DFT results

The reaction O-H* + MoO2Cl2 → O-MoO2Cl* + HCl (first ligand exchange) on hydroxylated monoclinic HfO2(-111) surface bearing 2.3 terminal OH, 2.3 bridging OH and 2.3 H2O per nm² (simulation cell of area 1.31 nm²) was studied in r²SCAN+rVV10 (remark: other bonds change too; the saddle covers only part of the step), where its TS bond length of the new H-Cl bond equals 1.78 Å, its TS bond length of the new Mo-O bond equals 2.00 Å, its TS bond length of the scissile O-H bond equals 1.06 Å and its TS bond length of the scissile Mo-Cl bond equals 3.31 Å.